First-principles data

Crystal  System  Theory  Remark  Result
clean ruthenium (0001) surface  bis(cyclopentadienyl)ruthenium adsorbed on a full inhibitor layer of (dimethylamino)trimethylsilane (bound by SiMe3(NMe2) → SiC5H14N* + ½ H2; 1.9 per nm²), less one molecule per cell,, slab cell with a surface area of 1.57 nm²  transition-state theory on rev-vdW-DF2//r2SCAN+rVV10  not checked against measurements; with estimated vibrations  Arrhenius desorption activation energy of the intact molecule at 250 °C 0.84 eV; log10[k_des,mol (s⁻¹)] at 150 °C 7.3; log10[k_des,mol (s⁻¹)] at 250 °C 9.2; log10[k_des,mol (s⁻¹)] at 350 °C 10.5
clean tungsten (110) surface  MoCl5 adsorbed on a full inhibitor layer of diethyl sulfide (bound by Et2S → C2H5S* + C2H5*; 2.7 per nm²), slab cell with a surface area of 1.48 nm²  transition-state theory on rev-vdW-DF2//r2SCAN+rVV10  not checked against measurements; the inhibitors move aside, over an unknown barrier; with estimated vibrations  Arrhenius desorption activation energy of the intact molecule at 400 °C 3.42 eV; log10[k_des,mol (s⁻¹)] at 250 °C -14.3; log10[k_des,mol (s⁻¹)] at 400 °C -6.9; log10[k_des,mol (s⁻¹)] at 550 °C -2.3
β-Si3N4(0001) with 6.0 OH/nm² and 6.0 NH/nm²  (dimethylamino)trimethylsilane adsorbed, slab cell with a surface area of 1.50 nm²  transition-state theory on ωB97M-V//r2SCAN+rVV10  not checked against measurements; the slab has a lower form  Arrhenius desorption activation energy of the intact molecule at 250 °C 0.82 eV; log10[k_des,mol (s⁻¹)] at 150 °C 7.9; log10[k_des,mol (s⁻¹)] at 250 °C 9.8; log10[k_des,mol (s⁻¹)] at 350 °C 11.1; log10[k_des,mol (s⁻¹)] at 450 °C 11.9
amorphous HfO2 with 6.7 OH per nm²  (cyclopentadienyl)tris(dimethylamido)hafnium adsorbed on a full inhibitor layer of iodoethane (bound by EtI → C2H5* + I*; 1.7 per nm²), less one molecule per cell,, 1.19 nm² cell  transition-state theory on rev-vdW-DF2//r2SCAN+rVV10  not checked against measurements; one patch of a glass that a learned potential made; with estimated vibrations  Arrhenius desorption activation energy of the intact molecule at 250 °C 1.02 eV; log10[k_des,mol (s⁻¹)] at 150 °C 6.9; log10[k_des,mol (s⁻¹)] at 250 °C 9.3; log10[k_des,mol (s⁻¹)] at 350 °C 10.8
amorphous WO3 with 4.1 × 10¹⁴ OH/cm² (model of W native oxide)  aniline adsorbed, slab cell with a surface area of 1.46 nm²  transition-state theory on HSE06-D3(BJ)//r2SCAN+rVV10  not checked against measurements; one patch of a glass that a learned potential made  Arrhenius desorption activation energy of the intact molecule at 250 °C 1.02 eV; log10[k_des,mol (s⁻¹)] at 150 °C 5.6; log10[k_des,mol (s⁻¹)] at 250 °C 7.9; log10[k_des,mol (s⁻¹)] at 350 °C 9.5; log10[k_des,mol (s⁻¹)] at 450 °C 10.6
methyl-functionalized amorphous SiO2 (model of SiOCH) with 2.8 Si-CH3/nm² and 1.4 OH/nm²  hexafluoroacetylacetone (enol) adsorbed, slab cell with a surface area of 1.45 nm²  transition-state theory on r2SCAN+rVV10  not checked against measurements; one patch of a glass that a learned potential made; the slab may have a lower form  Arrhenius desorption activation energy of the intact molecule at 250 °C 0.74 eV; log10 of the pre-exponential for desorption of the adsorbed molecule without reaction, in s⁻¹, at 250 °C 18.2; log10[k_des,mol (s⁻¹)] at 150 °C 9.3; log10[k_des,mol (s⁻¹)] at 250 °C 11.0; log10[k_des,mol (s⁻¹)] at 350 °C 12.2; log10[k_des,mol (s⁻¹)] at 450 °C 13.0
a-Al2O3 (7.2 OH/nm²)  isopropoxodimethylaluminium adsorbed on a full inhibitor layer of acetic acid (bound by AcOH + OH* → C2H3O2* + H2O; 5.4 per nm²), slab cell with a surface area of 1.11 nm²  transition-state theory on ωB97M-V//r2SCAN+rVV10  not checked against measurements; one patch of a glass that a learned potential made; the reference layer relaxed to a lower form; the slab has a lower form; with estimated vibrations  Arrhenius desorption activation energy of the intact molecule at 250 °C 1.46 eV; log10[k_des,mol (s⁻¹)] at 150 °C 5.4; log10[k_des,mol (s⁻¹)] at 250 °C 8.7; log10[k_des,mol (s⁻¹)] at 350 °C 11.0
clean platinum (111) surface  tetrakis(dimethylamido)hafnium adsorbed on a full inhibitor layer of 3-hexyne (bound by hexyne → C6H9* + ½ H2; 3.0 per nm²), less one molecule per cell,, slab cell with a surface area of 1.67 nm²  transition-state theory on rev-vdW-DF2//r2SCAN+rVV10  not checked against measurements; with estimated vibrations  Arrhenius desorption activation energy of the intact molecule at 250 °C 0.78 eV; log10[k_des,mol (s⁻¹)] at 150 °C 9.7; log10[k_des,mol (s⁻¹)] at 250 °C 11.5; log10[k_des,mol (s⁻¹)] at 350 °C 12.7
TiN(111), with a full layer of O in the places of the next N, and H on one O in three  tetrakis(dimethylamido)zirconium adsorbed, 0.93 nm² cell  transition-state theory on optB88-vdW//r2SCAN+rVV10  not checked against measurements; a lower, reacted state exists  Arrhenius desorption activation energy of the intact molecule at 250 °C 0.68 eV; log10[k_des,mol (s⁻¹)] at 150 °C 10.2; log10[k_des,mol (s⁻¹)] at 250 °C 11.8; log10[k_des,mol (s⁻¹)] at 350 °C 12.8
bare Cu(111)  2,2,6,6-tetramethyl-3,5-heptanedione (enol) adsorbed, 1.48 nm² cell  transition-state theory on rev-vdW-DF2//r2SCAN+rVV10  this method missed its lab check on desorption  Arrhenius desorption activation energy of the intact molecule at 250 °C 0.63 eV; log10[k_des,mol (s⁻¹)] at 150 °C 9.6; log10[k_des,mol (s⁻¹)] at 250 °C 11.1; log10[k_des,mol (s⁻¹)] at 350 °C 12.0; log10[k_des,mol (s⁻¹)] at 450 °C 12.7
Mo(110) surface covered by half a monolayer of oxygen on triply coordinated sites in a (2×1) pattern  (dimethylamino)trimethylsilane adsorbed, slab cell with a surface area of 1.12 nm²  transition-state theory on r2SCAN+rVV10  not checked against measurements  Arrhenius desorption activation energy of the intact molecule at 250 °C 0.81 eV; log10 of the pre-exponential for desorption of the adsorbed molecule without reaction, in s⁻¹, at 250 °C 19.1; log10[k_des,mol (s⁻¹)] at 150 °C 9.4; log10[k_des,mol (s⁻¹)] at 250 °C 11.3; log10[k_des,mol (s⁻¹)] at 350 °C 12.5
amorphous TiO2 with 4.1 OH per nm²  MoO2Cl2 adsorbed, 1.46 nm² cell  transition-state theory on r2SCAN+rVV10  not checked against measurements; one patch of a glass that a learned potential made  Arrhenius desorption activation energy of the intact molecule at 250 °C 1.26 eV; log10 of the pre-exponential for desorption of the adsorbed molecule without reaction, in s⁻¹, at 250 °C 18.5; log10[k_des,mol (s⁻¹)] at 150 °C 3.4; log10[k_des,mol (s⁻¹)] at 250 °C 6.3; log10[k_des,mol (s⁻¹)] at 350 °C 8.2; log10[k_des,mol (s⁻¹)] at 450 °C 9.6